Simulation summary

Task: estimate the ωB97M-V without VV10//ωB97X-D3(BJ) result for gaseous AlF(OH) (name: fluoro(hydroxo)aluminium).
Answer: permanent electric dipole moment 2.93 D

Task: estimate the r²SCAN+rVV10 result for the anatase polymorph of TiO2 with 1 O-site vacancy and substitution of 2 Ti by Al per 16 formula units (single stress-free SQS cell, P1) (remark: not checked against measurements).
Answer: average length of the bonds to titanium 1.932 Å, effective number of neighbours coordinating titanium 5.7, average length of the bonds to aluminum 1.868 Å and effective number of neighbours coordinating aluminum 5.5

Q: What does DD-PBE0 on r²SCAN geometries give for one excess Na atom in amorphous carbon hydrogenated to 36 at.% H (EF halfway between the valence and conduction band edges) (remark: not checked against measurements; the glass is a bond-switching model)?
A: The lowest-energy charge state is 1 e.

Q: What does HSE06-D3(BJ)//r²SCAN+rVV10 with a ωB97M-V cluster correction give for the reaction O-SiH2(NEt2)* + OH → O-SiH(NEt2)* + H2O (hydrogen abstraction by a radical; following O-H* + SiH2(NEt2)2 → O-SiH2(NEt2)* + HNEt2; the grafted Si is bonded to one O of the surface) on α-cristobalite SiO2(101) slab with 4.9 single Si–OH groups per square nanometer of surface (1.63 nm² surface cell) (remark: not checked against measurements; no saddle was found)?
A: The overall barrier for reaction and desorption, taken as the largest uphill energy difference from any earlier to any later state is 0.57 eV.

Task: estimate the HSE06-D3//r²SCAN+rVV10 result for SiHMe3 adsorbed on Si(100)-(2×1), with one H on each dimer atom (coverage 0.85 per nm², intact) (remark: not checked against measurements).
Answer: E_slab+ads − E_slab − E_ads,free -0.43 eV

Task: estimate the RPBE-D3//r²SCAN+rVV10 result for aniline adsorbed on fluorinated monoclinic HfO2(001), with 7.6 bridging F per nm² (coverage 0.95 per nm², intact) (remark: not checked against measurements; one of several forms of this termination; the surface is metastable, as it has a lower form).
Answer: E_slab+ads − E_slab − E_ads,free -1.38 eV

Task: estimate the r²SCAN ΔSCF result for an O atom (neighbours Ga at 1.85 Å (which has 4 O), Zn at 1.90 Å (4 O), Ga at 1.90 Å (4 O)) in amorphous In-Ga-Zn oxide (In:Ga:Zn = 1:3:6) (defect-free, quenched sample 4) (remark: not checked against measurements; a learned potential made the glass).
Answer: O 1s XPS binding energy shift vs. the mean over O atoms in the defect-free film 0.51 eV

Q: What does ωB97M-V/SMD//B3LYP-D4 give for Si-O bond breaking by F⁻(aq) in SiO2 modeled as a Si(OH)F2-OSiH3 cluster (no further explicit waters, etchant at 1 mol/L, associative path) (remark: this method missed its lab check; with so few waters the separated reactants lie too high, so the etchant seems too reactive)?
A: The Eel(reactant complex) − Eel(separated reactants) is -79.5 kJ mol⁻¹, the ΔEel(separated reactants → TS1, Si–F formation + H transfer) is -66.8 kJ mol⁻¹, the adduct-intermediate electronic energy measured from the reactants at infinite separation is -131.3 kJ mol⁻¹, the E_elec(TS2, Si–O breaking and H transfer) − E_elec(separated reactants) is -31.0 kJ mol⁻¹ and the Eel(product complex) − Eel(separated reactants) is -77.3 kJ mol⁻¹.

Task: estimate the ωB97M-V/SMD//B3LYP-D4 result for the process H2O2 + Ge(OH)3(NH2) → NH3 + Ge(OH)3(OOH) in the aqueous phase (solutes in molecular (undissociated) form, 1 M in pure water, implicit solvation only) (remark: checked against only a few measurements).
Answer: change in Gibbs energy on reaction at 25 °C -1.0 kJ mol⁻¹ and reaction energy (electronic, no ZPE or thermal corrections) -1.5 kJ mol⁻¹

Q: What does r²SCAN+rVV10//rev-vdW-DF2 give for Ni(CO)3* dissociation into Ni(CO)2* and CO* on the Al/Ni-terminated NiAl(110) surface (remark: this method puts whole depositions too far uphill)?
A: The reaction energy E_rxn, non-interacting separate adsorbates is 0.02 eV.

Task: estimate the B2GP-PLYP-D3(BJ)//ωB97X-D3(BJ) result for electron-attachment-induced SH loss from gas-phase SiCl2(SH) giving SiCl2⁻ (remark: not checked against measurements).
Answer: thermochemical onset at 0 K 0.86 eV

Q: What does PBE0-D3(BJ)//ωB97X-D3(BJ) give for gaseous Al(allyl) (name: (allyl)aluminium) (remark: not checked against measurements)?
A: The IE_v is 8.01 eV and the adiabatic IE with rearrangement upon ionization is 7.52 eV.

Q: What does detailed balance with unit sticking on rev-vdW-DF2 give for Mo(111) with adsorbed MoOF4 (remark: this method missed its lab check on binding energies; some starts fell apart, so it may be short-lived)?
A: The log10 of the desorption rate constant in s⁻¹ at 200 °C is -31.4, the log10 of the desorption rate constant in s⁻¹ at 300 °C is -22.9 and the log10 of the desorption rate constant in s⁻¹ at 400 °C is -16.9.

Task: estimate the rev-vdW-DF2 result for the dissociation of NH2N* into NHN* and H* on N-terminated ε-TaN(10-11).
Answer: dTS(N-H), breaking bond 1.32 Å, magnitude of the imaginary frequency at the transition state in the rigid-slab approximation 1430 cm-1, net Bader charge on the adsorbate in the activated complex -0.97 e and ZPE correction to the forward barrier -0.16 eV

Task: estimate the r²SCAN ΔSCF result for a native O interstitial (O_i) in monoclinic Ga2O3 (charge -2, atom: Ga with 5 O at 1.84 to 2.05 Å, 2.1 Å from the defect) (remark: such values missed their lab check, which had only other elements).
Answer: ΔEB(Ga 2p) relative to the same site in the perfect lattice -1.04 eV, ΔEB(Ga 2p) relative to the perfect-crystal Ga site average -1.00 eV, initial-state Ga 2p binding-energy shift with respect to the corresponding site in the pristine crystal -1.04 eV and final-state term of the Ga 2p CLS (referenced to the equivalent site in the defect-free bulk) 0.00 eV

Task: estimate the optB88-vdW//rev-vdW-DF2 result for Al(CH3)2(ads) → Al(CH3)(ads) + CH3(ads) on RuAl(100) with Al termination (remark: this method puts whole depositions too far uphill).
Answer: reaction energy E_rxn, non-interacting separate adsorbates 0.33 eV